Computed values

rev-vdW-DF2 on r2SCAN+rVV10 geometries predicts that one HCl molecule in compacted SiO₂ glass (at one cell's bottleneck, in a ring of 8 Si and 8 O atoms, centred 1.77 Å from the nearest atom of the undisturbed glass, closest contact H to O 1.71 Å) (remark: not checked against measurements; the glass is a bond-switching model; for the intact gas, which may also react with the glass) has a permeation energy barrier ΔE_perm (top of the easiest pathway through the glass, with the free gas as zero) of 2.17 eV and a diffusion energy barrier ΔE_diff (top of the easiest pathway through the glass, with the lowest-energy site as zero) of 2.34 eV.
rev-vdW-DF2 on r2SCAN+rVV10 geometries gives one CO2 molecule in OSG network (SiCOH) of composition Si₂₇C₁₈O₄₅H₅₄ with 1.5 silicon atoms per CH3 group (remark: not checked against measurements; the glass is a bond-switching model; in some cells one of the path's saddles is unconfirmed, so the barrier may be too low, or a lower path may be missing, or what the saddle joins is unconfirmed, or the top is approximate, as no saddle converged) an energy barrier for permeation from the gas phase to the highest saddle point on the most favourable path through the glass, median across 5 simulation cells of 0.12 eV and a median migration energy Em of 5 model cells (deepest site to the peak of the lowest-barrier path across the glass) of 0.40 eV.
r2SCAN on r2SCAN+rVV10 geometries gives one triplet O2 molecule in Si₂₂C₂₂O₃₃H₆₆ model of organosilicate glass (SiCOH) with a methyl-to-silicon ratio of 1 (at one cell's bottleneck, centred 1.19 Å from the nearest atom of the undisturbed glass, closest contact O to H 2.53 Å) (remark: not checked against measurements; the glass is a bond-switching model; the search can miss sites where the gas takes an electron or reacts; what the saddle joins is unconfirmed; one of the path's saddles is unconfirmed, so the barrier may be too low; the top is approximate, as no saddle converged) a permeation energy barrier ΔE_perm (top of the easiest pathway through the glass, with the free gas as zero) of 0.28 eV and a diffusion energy barrier ΔE_diff (top of the easiest pathway through the glass, with the lowest-energy site as zero) of 0.32 eV.
rev-vdW-DF2 on r2SCAN+rVV10 geometries gives one HF molecule in OSG network (SiCOH) of composition Si₃₀C₁₀O₅₅H₃₀ with a third as many CH3 groups as silicon atoms (at one cell's bottleneck, in a ring of 10 Si and 10 O atoms, centred 2.62 Å from the nearest atom of the undisturbed glass, closest contact H to H 2.14 Å) (remark: not checked against measurements; the glass is a bond-switching model) a permeation energy barrier ΔE_perm (top of the easiest pathway through the glass, with the free gas as zero) of -0.13 eV and a diffusion energy barrier ΔE_diff (top of the easiest pathway through the glass, with the lowest-energy site as zero) of 0.37 eV.
rev-vdW-DF2 on r2SCAN+rVV10 geometries gives one Xe atom in amorphous Si-O-C network in which 9% of the atoms are C and none are H (model stoichiometry Si₄₂C₁₀O₆₄) (at one cell's bottleneck, in a ring of 6 Si, 1 C and 5 O atoms, centred 1.78 Å from the nearest atom of the undisturbed glass, closest contact Xe to O 2.57 Å) (remark: not checked against measurements; the glass is a bond-switching model) a permeation energy barrier ΔE_perm (top of the easiest pathway through the glass, with the free gas as zero) of 5.63 eV and a diffusion energy barrier ΔE_diff (top of the easiest pathway through the glass, with the lowest-energy site as zero) of 6.03 eV.
r2SCAN+rVV10 gives one H2 molecule in phosphorus-doped oxide (PSG) with 1 P per 8 Si (Si₃₂P₄O₇₄ cell) (at one cell's bottleneck, in a ring of 9 Si, 1 P and 10 O atoms, centred 2.13 Å from the nearest atom of the undisturbed glass, closest contact H to O 2.35 Å) (remark: not checked against measurements; the glass is a bond-switching model) a permeation energy barrier ΔE_perm (top of the easiest pathway through the glass, with the free gas as zero) of 0.24 eV, a diffusion energy barrier ΔE_diff (top of the easiest pathway through the glass, with the lowest-energy site as zero) of 0.38 eV and a ZPE-corrected minus uncorrected permeation barrier of 0.12 eV.
r2SCAN+rVV10 predicts that one Ar atom in amorphous Si₃₆N₂₂C₂₈H₅₄ (SiCN:H, [H] = 39 at.%) (at one cell's bottleneck, centred 1.81 Å from the nearest atom of the undisturbed glass, closest contact Ar to H 2.62 Å) (remark: not checked against measurements; the glass is a bond-switching model) has a permeation energy barrier ΔE_perm (top of the easiest pathway through the glass, with the free gas as zero) of 0.20 eV, a diffusion energy barrier ΔE_diff (top of the easiest pathway through the glass, with the lowest-energy site as zero) of 0.44 eV and a ZPE-corrected minus uncorrected permeation barrier of 0.01 eV.
rev-vdW-DF2 on r2SCAN+rVV10 geometries gives one He atom in borophosphosilicate glass (Si₂₈B₆P₄O₇₅, B:P:Si = 3:2:14) (remark: not checked against measurements; the glass is a bond-switching model) an energy barrier for permeation from the gas phase to the highest saddle point on the most favourable path through the glass, median across 5 simulation cells of 0.21 eV and a median migration energy Em of 5 model cells (deepest site to the peak of the lowest-barrier path across the glass) of 0.26 eV.
PBE0-D3(BJ) on r2SCAN+rVV10 geometries predicts that one Ar atom in amorphous hydrogenated silicon carbide (a-SiC:H) containing 42 at.% hydrogen (Si₄₀C₄₄H₆₀ model) (at one cell's bottleneck, centred 0.98 Å from the nearest atom of the undisturbed glass, closest contact Ar to H 2.23 Å) (remark: not checked against measurements; the glass is a bond-switching model; the top is approximate, as no saddle converged) has a permeation energy barrier ΔE_perm (top of the easiest pathway through the glass, with the free gas as zero) of 2.44 eV and a diffusion energy barrier ΔE_diff (top of the easiest pathway through the glass, with the lowest-energy site as zero) of 2.40 eV.
PBE0-D3(BJ) on r2SCAN+rVV10 geometries gives one CO2 molecule in a-Si:H with 10 at.% H (H₁₂Si₁₀₈ model) (at one cell's bottleneck, in a ring of 16 Si atoms, centred 1.52 Å from the nearest atom of the undisturbed glass, closest contact C to H 1.97 Å) (remark: not checked against measurements; a learned potential made the glass; for the intact gas, which may also react with the glass) a permeation energy barrier ΔE_perm (top of the easiest pathway through the glass, with the free gas as zero) of 1.35 eV and a diffusion energy barrier ΔE_diff (top of the easiest pathway through the glass, with the lowest-energy site as zero) of 1.29 eV.
PBE0-D3(BJ) on r2SCAN+rVV10 geometries gives one H2 molecule in hydrogenated amorphous carbon (a-C:H) with 36% H (modelled as C96H54) (at one cell's bottleneck, centred 1.87 Å from the nearest atom of the undisturbed glass, closest contact H to H 1.81 Å) (remark: the same calculation in r2SCAN+rVV10 missed its lab check on average over such films; the glass is a bond-switching model) a permeation energy barrier ΔE_perm (top of the easiest pathway through the glass, with the free gas as zero) of 0.28 eV and a diffusion energy barrier ΔE_diff (top of the easiest pathway through the glass, with the lowest-energy site as zero) of 0.44 eV.
r2SCAN+rVV10 gives one H2O molecule in amorphous Si₃₆O₇₅H₆ cell representing SiO₂ with one OH per six silicon atoms (at one cell's bottleneck, in a ring of 7 Si and 7 O atoms, centred 2.04 Å from the nearest atom of the undisturbed glass, closest contact H to O 1.97 Å) (remark: not checked against measurements; the glass is a bond-switching model) a permeation energy barrier ΔE_perm (top of the easiest pathway through the glass, with the free gas as zero) of 0.08 eV, a diffusion energy barrier ΔE_diff (top of the easiest pathway through the glass, with the lowest-energy site as zero) of 0.87 eV and a ZPE-corrected minus uncorrected permeation barrier of 0.10 eV.
rev-vdW-DF2 on r2SCAN+rVV10 geometries gives one HF molecule in OSG (SiCOH) with a Si-CH₂-Si to Si-O-Si ratio of 1:3 (Si₃₂C₁₆O₄₈H₃₂ cell) (at one cell's bottleneck, in a ring of 7 Si and 7 O atoms, centred 2.42 Å from the nearest atom of the undisturbed glass, closest contact H to O 1.59 Å) (remark: not checked against measurements; the glass is a bond-switching model) a permeation energy barrier ΔE_perm (top of the easiest pathway through the glass, with the free gas as zero) of -0.10 eV and a diffusion energy barrier ΔE_diff (top of the easiest pathway through the glass, with the lowest-energy site as zero) of 0.47 eV.
PBE0-D3(BJ) on r2SCAN+rVV10 geometries gives one H2 molecule in SiOCN (amorphous, 11 at% H, model formula Si₄₀O₄₀N₁₈C₁₀H₁₄) (at one cell's bottleneck, in a ring of 7 Si, 2 N and 5 O atoms, centred 1.76 Å from the nearest atom of the undisturbed glass, closest contact H to O 2.10 Å) (remark: not checked against measurements; the glass is a bond-switching model) a permeation energy barrier ΔE_perm (top of the easiest pathway through the glass, with the free gas as zero) of 0.90 eV and a diffusion energy barrier ΔE_diff (top of the easiest pathway through the glass, with the lowest-energy site as zero) of 1.06 eV.
r2SCAN+rVV10 predicts that one CH4 molecule in a-SiN:H with 20 at.% H (Si₄₄N₆₂H₂₆ model) (at one cell's bottleneck, in a ring of 9 Si and 9 N atoms, centred 1.23 Å from the nearest atom of the undisturbed glass, closest contact H to H 1.59 Å) (remark: not checked against measurements; the glass is a bond-switching model) has a permeation energy barrier ΔE_perm (top of the easiest pathway through the glass, with the free gas as zero) of 3.26 eV, a diffusion energy barrier ΔE_diff (top of the easiest pathway through the glass, with the lowest-energy site as zero) of 2.97 eV and a ZPE-corrected minus uncorrected permeation barrier of 0.18 eV.
r2SCAN+rVV10 predicts that one Cl2 molecule in fluorosilicate glass (SiOF) with 7% F (modelled as Si36F8O68) (at one cell's bottleneck, in a ring of 11 Si and 11 O atoms, centred 2.14 Å from the nearest atom of the undisturbed glass, closest contact Cl to O 2.73 Å) (remark: not checked against measurements; the glass is a bond-switching model) has a permeation energy barrier ΔE_perm (top of the easiest pathway through the glass, with the free gas as zero) of 1.36 eV, a diffusion energy barrier ΔE_diff (top of the easiest pathway through the glass, with the lowest-energy site as zero) of 1.89 eV and a ZPE-corrected minus uncorrected permeation barrier of 0.04 eV.
rev-vdW-DF2 on r2SCAN+rVV10 geometries predicts that one Ar atom in Ta₂O₅ glass (remark: not checked against measurements; a learned potential made the glass; in some cells one of the path's saddles is unconfirmed, so the barrier may be too low) has an energy barrier for permeation from the gas phase to the highest saddle point on the most favourable path through the glass, median across 5 simulation cells of 3.38 eV and a median migration energy Em of 5 model cells (deepest site to the peak of the lowest-barrier path across the glass) of 2.93 eV.
PBE0-D3(BJ) on r2SCAN+rVV10 geometries gives one NO molecule in Si₄O₅N₂ glass (at one cell's bottleneck, in a ring of 7 Si, 3 N and 4 O atoms, centred 2.13 Å from the nearest atom of the undisturbed glass, closest contact N to O 2.39 Å) (remark: not checked against measurements; a learned potential made the glass; the search can miss sites where the gas takes an electron or reacts) a permeation energy barrier ΔE_perm (top of the easiest pathway through the glass, with the free gas as zero) of 1.83 eV and a diffusion energy barrier ΔE_diff (top of the easiest pathway through the glass, with the lowest-energy site as zero) of 2.00 eV.
r2SCAN+rVV10 predicts that one He atom in SiBCN (amorphous, 8 at% H, model formula Si₂₈B₂₄N₅₄C₈H₁₀) (at one cell's bottleneck, in a ring of 3 Si, 4 B, 1 C and 6 N atoms, centred 1.46 Å from the nearest atom of the undisturbed glass, closest contact He to H 1.74 Å) (remark: not checked against measurements; the glass is a bond-switching model) has a permeation energy barrier ΔE_perm (top of the easiest pathway through the glass, with the free gas as zero) of 0.45 eV, a diffusion energy barrier ΔE_diff (top of the easiest pathway through the glass, with the lowest-energy site as zero) of 0.49 eV and a ZPE-corrected minus uncorrected permeation barrier of 0.05 eV.
r2SCAN+rVV10 gives one NH3 molecule in threefold-coordinated (sp²) amorphous BN (at one cell's bottleneck, in a ring of 9 B and 9 N atoms, centred 2.48 Å from the nearest atom of the undisturbed glass, closest contact H to N 1.96 Å) (remark: not checked against measurements; the glass is a bond-switching model; for the intact gas, which may also react with the glass; the barrier is only a lower bound for its path; one of the path's saddles is unconfirmed, so the barrier may be too low; a lower path may be missing) a permeation energy barrier ΔE_perm (top of the easiest pathway through the glass, with the free gas as zero) of 0.46 eV and a ZPE-corrected minus uncorrected permeation barrier of 0.11 eV.